DFT results

With r2SCAN, we obtain for Sc4Ru5Ga (P4/mmm) an interband imaginary permittivity ε″ at 0.5 eV of 70, an interband imaginary permittivity ε″ at 0.75 eV of 27, an interband imaginary permittivity ε″ at 1 eV of 11, an interband imaginary permittivity ε″ at 1.25 eV of 7.2, an interband imaginary permittivity ε″ at 1.5 eV of 8.0 and an interband imaginary permittivity ε″ at 2 eV of 8.2.